crystal & space group & theory & mass per unit volume [g/cc] & E_compound − E_competing phases [meV/atom] & atomisation energy per atom [eV/atom] \\
\hline
monoclinic Li2MgTa2Nb2O8 & Pm & r2SCAN meta-GGA & 7.71 & 27 & 6.41 \\